Q: What does DFT-r2SCAN give for Sc4NiZn3 (P4/mmm)?
A: The absorptive part of the interband relative permittivity at 0.5 eV is 23, the absorptive part of the interband relative permittivity at 0.75 eV is 21, the absorptive part of the interband relative permittivity at 1 eV is 16, the absorptive part of the interband relative permittivity at 1.25 eV is 11, the absorptive part of the interband relative permittivity at 1.5 eV is 12 and the absorptive part of the interband relative permittivity at 2 eV is 12.